Computed values

At the r2SCAN level, V2Rh3Ir3 (Pmmm) shows an ε′(633 nm) of -1.6 and an imaginary part of the dielectric function at 633 nm of 59.